First-principles data

GGA-PBEsol predicts that the (110) surface of SnMoO4 [I41md] (4.7 Å film) (remark: not the ground state) has a VBM depth below vacuum of 6.7 eV.
r²SCAN gives Cd$_{2}$Zn$_{3}$HgS$_{3}$Se$_{3}$ [Cm, No. 8] a calculated band gap of 1.1 eV.
SCAN+rVV10 predicts that a Br-on-O substitution in cubic ReO$_{3}$ [Pm$\bar{3}$m, No. 221] (1 in 24) (remark: doubtful: it includes the strain energy of another functional's geometry) has a ΔE$_{sub}$ of 3.5 eV.
HSE predicts that KIrSe2 [R-3m] has a calculated lowest direct bandgap of 2.139 eV and a directionally averaged hole effective mass (harmonic mean) of 0.892 m₀.
r²SCAN gives the (11$\bar{2}$0) surface of InAl$_{3}$As$_{3}$Sb [R3m, No. 160] (10.4 Å film) an electron affinity of 4.3 eV.
GGA-PBEsol gives neutral H in an interstitial position in Ga$_{6}$NAs$_{4}$Sb [Cm, No. 8] (36-atom cell) a density of states N(E) averaged over approximately E$_{F}$ ± 0.4 eV of 0.088 states/eV per atom.
r²SCAN gives SrCuGe [P4/nmm, No. 129] a cell parameter a of 4.370 angstrom and a unit cell dimension c of 7.051 angstrom.
BLYP predicts that the (010) surface of Fe$_{4}$Co$_{4}$PtNi [Amm2, No. 38] (5.4 Å film) has a WF of 4.0 eV.
HSE gives a vanadium-on-Hf substitution in ordered Hf$_{0.5}$Ti$_{1.5}$Al [P$\bar{3}$m1, No. 164] (1 in 6) a density of states N(E) averaged over approximately E$_{F}$ ± 0.4 eV of 0.681 states/eV per atom.
GGA-PBEsol predicts that the (10-10) surface of Hf3Ir3GaGe2 [P-62m] (5.6 Å film) has a density of states N(E) averaged over approximately E$_{F}$ ± 0.2 eV of 0.686 states/eV per atom.
r²SCAN gives neutral C in an interstitial position in Mg$_{6}$ZnGa [C2/m, No. 12] (32-atom cell) a maximum host-atom displacement Δr$_{max}$ of 0.162 angstrom.
r²SCAN gives Cd substituting for Al in Mo3Al2C [P4132] (1 in 8) a ΔE$_{sub}$ of 1.1 eV.